First-principles data

1. CoCp(CO)2 adsorbed on bare α-Al2O3(0001), molecularly adsorbed at 0.73 per nm²: r2SCAN+rVV10 net charge of the adsorbed species by Bader partitioning -0.02 e, vacuum-level change caused by the adsorbate -0.90 eV
2. gas-phase reaction Rh(MeCp)(cod) → Rh(cod) + MeCp, cod: 1,5-cyclooctadiene: a collision-limit estimate on ωB97M(2)//PBE0-D3(BJ) (remark: not checked against measurements; far from the other functionals) log10 of an upper bound on the high-pressure rate constant in s⁻¹ at 200 °C -26.5, log10 of an upper bound on the high-pressure rate constant in s⁻¹ at 300 °C -18.2, log10 of an upper bound on the high-pressure rate constant in s⁻¹ at 400 °C -12.4
3. the reaction CH2NH2* → CH2* + NH2* on Ni/Si-terminated NiSi(111): rev-vdW-DF2 (remark: this method missed its lab check) barrier height from the adsorbed reactant to the transition state 1.12 eV
4. the reaction RhCl(CO)2* + H* → Rh(CO)2* + HCl* on Rh(111): RPBE//rev-vdW-DF2 (remark: no saddle, and the path may rise further) top of the proposed energy profile, referenced to the individually adsorbed reactants 1.36 eV
5. gaseous RhCl(NH2), name: amidochlororhodium: CCSD(T)//ωB97X-D3(BJ) (remark: not checked against measurements; a ground state's spin is unsure) ionization energy (adiabatic) 8.71 eV, adiabatic electron affinity EA_ad 2.43 eV
6. low-density non-crystalline InGaZnO4 (mass density 4.75 g/cm³), O atom (neighbours Ga at 1.84 Å (which has 4 O), Zn at 1.94 Å (4 O), In at 2.14 Å (5 O)), pristine, quenched model 1, 1 eV broadening, energies calibrated against the measured ZnO peak: r2SCAN with a full core hole (remark: such values missed their lab check; a learned potential made the glass) O K-edge absorption onset at a cross section of 0.25 Mb 531.61 eV, centre of gravity of the oxygen K-edge X-ray absorption spectrum over 528–548 eV 538.63 eV, X-ray absorption peak energy Ep (O K edge, 1st of 5 peaks) 533.8 eV, absorption peak position E_peak at the O K edge (peak 2 of 5) 536.0 eV, O K-edge absorption peak energy (3rd of 5 peaks) 538.7 eV, O K-edge XAS peak position (4th of 5 peaks) 543.5 eV
7. amorphous Ga-Zn oxide (Ga:Zn = 1:5), H atom (neighbours Zn at 1.71 Å (which has 4 O), Zn at 1.75 Å (3 O); nearest O at 2.42 and 2.52 Å) at interstitial H (charge 0; as H on metal; nearest metals Zn at 1.7 Å, Zn at 1.7 Å, Zn at 2.4 Å, Ga at 3.0 Å and Ga at 3.3 Å): LAK on r2SCAN geometries (remark: a learned potential made the glass; this form is never the stable one in HSE06) ¹H a_iso 553 MHz, ¹H A-tensor principal value (smallest by absolute value) 551 MHz, intermediate-magnitude principal value of the ¹H hyperfine tensor 552 MHz, largest-magnitude principal value of the ¹H hyperfine tensor 556 MHz
8. bare silicon (001) surface with a 2×1 reconstruction, band of the Si-H stretch of SiH2 bonded to Cl and Si (2 modes per cell) at the reacting site after the step SiH3Cl(g) → SiH2Cl* + H* (at the two atoms of one dimer (bare Si and bare Si)), in-plane cell area of 2.4 nm²: r2SCAN+rVV10 (remark: the product may have lower forms) harmonic band position averaged over modes with intensities as weights 2200 1/cm, anharmonic vibrational frequency in the Morse approximation 2121 1/cm, ω_harm (D in place of H) 1581 1/cm
9. 2H-molybdenum(IV) telluride in P63/mmc, hexagonal, Ge substituting for Te (GeTe), Δμi = 0 for all elements, relative to the elemental phases: rev-vdW-DF2 with HSE06 band edges (remark: not checked against measurements) ΔHf (EF = E_VBM + Eg/2) 1.49 eV, lowest-formation-energy charge state at midgap 0.00 e
10. process AsF2Br(g) + e⁻ → AsF2(g) + Br⁺(g) + 2e⁻: r2SCAN-D4//ωB97X-D3(BJ) (remark: not checked against measurements) thermochemical threshold at 0 K 14.77 eV
11. oxygen vacancy in amorphous In–Ga–O (In:Ga = 3:1), structure 4, 180 atoms per cell: HSE06 + transition-state theory with r2SCAN prefactors (remark: a learned potential made the glass; not checked against measurements; the highest saddle's energy is only estimated; corrected for the glass's own relaxation; a lower path may be missing) Ea from an Arrhenius fit of the defect diffusivity over 100–400 °C, charge state +2 1.10 eV, lg(D0 / cm² s⁻¹), charge state +2, Arrhenius fit over 100–400 °C -2.0
12. cubic diamond (carbon), Fe interstitial (Fe_i), 1×10²⁰ cm⁻³ of defects in the -2 charge state, neglecting phonon-carrier scattering: PBEsol (partly with r2SCAN force constants) + T-matrix and Boltzmann transport (remark: the same calculation in r2SCAN missed its lab check on dopants that give free carriers; from a small supercell, whose images affect the defect strongly) reduction in lattice thermal conductivity at 300 K 82 %, additional thermal resistivity at 300 K 2.0 m K/kW